## Cd₃BeSe₄ (space group P4̄3m), Er incorporated on the Cd sublattice
hybrid DFT (HSE06) results
remark: 4f levels left out
transition level above valence band (+1/0): 2.10 eV
transition level below conduction band (+1/0): 0.02 eV

## Be₂GeSiAs₄ (space group I4̄), Li incorporated on the Be sublattice, site 2c at 0 0.5 0.25
hybrid DFT (HSE06) results
transition level above valence band (0/-1): 0.04 eV
transition level below conduction band (0/-1): 1.21 eV

## A-type La₂O₃, Al incorporated on the La sublattice
hybrid DFT (HSE06) results
transition level above valence band (+1/0): 0.71 eV
transition level below conduction band (+1/0): 4.59 eV
transition level above valence band (0/-1): 4.83 eV
transition level below conduction band (0/-1): 0.47 eV

## dehydroxylated pyrophyllite (Al₂Si₄O₁₁) (space group P1̄), Al on the Si site, site 2i at 0.41 0.14 0.3
DD-RSH-CAM results
remark: further charges may be stable
transition level above valence band (0/-1): 3.17 eV
transition level below conduction band (0/-1): 5.96 eV

## orthorhombic Ca₂Si (space group Pnma), P incorporated on the Si sublattice
hybrid DFT (HSE06) results
remark: further charges may be stable
transition level above valence band (+1/0): 0.71 eV
transition level below conduction band (+1/0): 0.00 eV

## CdGeN2 (space group Pna21), N vacancy, site 4a at 0.11 0.16 0.42
r2SCAN with HSE06 band edges results
remark: further charges may be stable
transition level above valence band (+3/+1): 0.58 eV
transition level below conduction band (+3/+1): 1.68 eV
transition level above valence band (+1/0): 2.25 eV
transition level below conduction band (+1/0): 0.02 eV

## ZnTe, N incorporated on the Te sublattice paired with a Te vacancy defect
hybrid DFT (HSE06) results
remark: the host may rearrange around N_Te–v_Te(-1); N_Te–v_Te can rearrange into a lower defect
transition level above valence band (+1/-1): 1.31 eV
transition level below conduction band (+1/-1): 0.93 eV

## ordered Hf₀.₅Zr₀.₅O₂ (space group Pc), Y incorporated on the Hf sublattice paired with Y incorporated on the Hf sublattice, an ordered alloy
DFT (r2SCAN) results
remark: the host may rearrange around Y_Hf–Y_Hf(+2); the host may rearrange around Y_Hf–Y_Hf(+1)
transition level above valence band (+2/+1): -0.43 eV

## ordered Cd₀.₅Zn₀.₅Se (space group I4̄2d), Li incorporated on the Zn sublattice
DD-RSH-CAM results
remark: further charges may be stable
transition level above valence band (+1/-1): 0.38 eV
transition level below conduction band (+1/-1): 2.07 eV

## ordered Hg₀.₅Zn₀.₅S (space group Pmn2₁), Ni incorporated on the Zn sublattice
r2SCAN with HSE06 band edges results
remark: further charges may be stable
transition level above valence band (+1/0): 0.18 eV
transition level below conduction band (+1/0): 1.31 eV

## monoclinic HfO2 (space group P21/c), S on O's site next to a vacancy of Hf
DFT (r2SCAN) results
remark: the host may rearrange around S_O–v_Hf(+4); S_O–v_Hf(0) can rearrange into a lower defect; S_O–v_Hf can rearrange into a lower defect
transition level above valence band (+4/0): 1.31 eV

## Ba(NO₃)Cl (space group Pnma), O self-interstitial
hybrid DFT (HSE06) results
transition level above valence band (+2/+1): 0.38 eV
transition level below conduction band (+2/+1): 4.52 eV
transition level above valence band (+1/0): 1.00 eV
transition level below conduction band (+1/0): 3.90 eV
transition level above valence band (0/-2): 3.93 eV
transition level below conduction band (0/-2): 0.97 eV

## Hg2P3Cl (space group C2/c), F on Cl's site
r2SCAN with HSE06 band edges results
transition level above valence band (0/-2): 1.73 eV
transition level below conduction band (0/-2): 0.01 eV

## BiInTe₂ (space group R3m), H interstitial
hybrid DFT (HSE06) results
remark: The perfect crystal gains by a distortion that a defect or a carrier set off in another calculation, so it is probably unstable at 0 K, and these numbers are for the undistorted form
transition level above valence band (0/-1): 0.00 eV
transition level below conduction band (0/-1): 0.15 eV

## Na3As (space group P63/mmc), Ca on Na's site, site 4f at 1/3 2/3 0.58
hybrid DFT (HSE06) results
remark: further charges may be stable
transition level above valence band (+1/0): 0.74 eV
transition level below conduction band (+1/0): 0.00 eV

## ZnO, Cu incorporated on the Zn sublattice paired with F incorporated on the O sublattice
PBE0 results
transition level above valence band (+1/0): 2.48 eV

## Ba₅V₃O₁₂F (space group P6₃/m), Mo incorporated on the vanadium sublattice
hybrid DFT (HSE06) results
transition level above valence band (+1/0): 4.29 eV
transition level below conduction band (+1/0): 1.40 eV
transition level above valence band (0/-1): 5.35 eV
transition level below conduction band (0/-1): 0.33 eV

## chalcopyrite Ga₀.₅Al₀.₅P, Si incorporated on the Al sublattice
hybrid DFT (HSE06) results
transition level above valence band (+1/0): 2.24 eV
transition level below conduction band (+1/0): 0.05 eV

## wolframite-type GaTaO4 (space group P2/c), Ta on Ga's site
DD-RSH-CAM results
transition level above valence band (-1/-2): 6.22 eV
transition level below conduction band (-1/-2): 0.14 eV

## BiSnSbO₆ (space group P3̄1c), Bi vacancy defect
r2SCAN with HSE06 band edges results
transition level above valence band (-2/-3): 0.76 eV
transition level below conduction band (-2/-3): 2.68 eV

## T-YTaO₄ (space group I4₁/a), Ti incorporated on the Ta sublattice
hybrid DFT (HSE06) results
transition level above valence band (+1/-1): 1.20 eV
transition level below conduction band (+1/-1): 4.86 eV
transition level above valence band (-1/-2): 4.93 eV
transition level below conduction band (-1/-2): 1.13 eV

## ZnSiAsP (space group Cc), H interstitial
r2SCAN with HSE06 band edges results
transition level above valence band (+1/-1): 1.02 eV
transition level below conduction band (+1/-1): 0.79 eV

## GeAsS (space group Pnna), F incorporated on the S sublattice
r2SCAN+rVV10 with HSE06 band edges results
remark: further charges may be stable
transition level above valence band (+1/-1): 1.41 eV
transition level below conduction band (+1/-1): 1.17 eV

## Mg₂HgTe₃ (space group Cc), Hg on the Mg site, site 4a at 0 0.08 0
hybrid DFT (HSE06) results
remark: further charges may be stable
transition level above valence band (+2/0): 0.10 eV
transition level below conduction band (+2/0): 1.98 eV

## defect chalcopyrite ZnAl₂Se₄, Se on the Al site, site 2b at 0 0 0.5
r2SCAN with HSE06 band edges results
remark: further charges may be stable
transition level above valence band (-2/-3): 2.86 eV
transition level below conduction band (-2/-3): 0.44 eV

## KNa₂BO₃ (space group Pmmn), N incorporated on the O sublattice, site 4f at 0.54 0.25 0.66
r2SCAN with HSE06 band edges results
transition level above valence band (+1/0): 0.02 eV
transition level below conduction band (+1/0): 4.66 eV
transition level above valence band (0/-1): 3.16 eV
transition level below conduction band (0/-1): 1.52 eV

## Cd3Te2Se (space group Cc), Se vacancy
r2SCAN+rVV10 with HSE06 band edges results
transition level above valence band (+2/0): 0.70 eV
transition level below conduction band (+2/0): 0.77 eV

## Ag₂SO₃ (space group P2₁/c), Cd incorporated on the Ag sublattice, site 4e at 0.37 0.11 0.56
DD-RSH-CAM results
transition level above valence band (+1/0): 3.17 eV
transition level below conduction band (+1/0): 1.55 eV
transition level above valence band (0/-1): 3.25 eV
transition level below conduction band (0/-1): 1.47 eV

## chalcopyrite CuAlTe₂, Te vacancy defect
DD-RSH-CAM results
remark: further charges may be stable
transition level above valence band (+2/0): 0.27 eV
transition level below conduction band (+2/0): 2.31 eV
transition level above valence band (0/-2): 1.58 eV
transition level below conduction band (0/-2): 0.99 eV

## Ca4Si2O7F2 (space group P21/c), Dy on Ca's site, site 4e at 0.03 0.08 0.32
r2SCAN with HSE06 band edges results
remark: 4f levels left out
transition level above valence band (+1/0): 5.59 eV
transition level below conduction band (+1/0): 0.86 eV
transition level above valence band (0/-1): 5.75 eV
transition level below conduction band (0/-1): 0.70 eV

## BaB2Se4 (space group Cc), Nd on Ba's site
hybrid DFT (HSE06) results
remark: 4f levels left out
transition level above valence band (+1/0): 2.11 eV
transition level below conduction band (+1/0): 0.82 eV
transition level above valence band (0/-1): 2.41 eV
transition level below conduction band (0/-1): 0.51 eV

## Ti₂O(PO₄)₂ (space group P1̄), Cl incorporated on the O sublattice, site 2i at 0.13 0.78 0.98
r2SCAN with HSE06 band edges results
remark: further charges may be stable
transition level above valence band (+1/0): 3.54 eV
transition level below conduction band (+1/0): 1.25 eV